Computed values

DFT-LDA gives a two-dimensional crystal of ZrMo2O8 (ε_biax = +2% in plane) (remark: doubtful) a harmonic average of the effective mass of holes over crystal directions of 5.545 m_0. DFT (PBEsol) predicts that GaAl5P6 (space group Cm, #8) (uniaxial [010] strain of -1.6%) has a harmonic average of the effective mass of holes over crystal directions of 0.316 m_0, an energy difference ΔE with respect to the unstrained lattice of 2.098 meV atom⁻¹ and a uniaxial stress (+ tensile, − compressive) of -2.069 GPa. optB88-vdW predicts that Sc2AsPO8 (space group I-4m2, #119) ([100] axis strained by +3%, remaining dimensions unchanged) has a harmonic average of the effective mass of holes over crystal directions of 3.024 m_0. DFT (PBEsol) predicts that Li2TaNbO6 (space group R3, #146) (-0.5% (0001) biaxial strain) has a harmonic average of the effective mass of holes over crystal directions of 1.742 m_0, an energy difference ΔE with respect to the unstrained lattice of 0.732 meV atom⁻¹ and an average in-plane normal stress (+ tensile, − compressive) of -1.669 GPa.